DFT results

## monoclinic hafnium oxide [#14], strontium atom occupying a hafnium lattice site next to a tin atom occupying a hafnium lattice site, charge -2, atom: Sr with 7 O at 2.29 to 2.49 Å, part of the defect
DFT-r2SCAN results
net Bader charge on Sr in the ground state: 1.58 e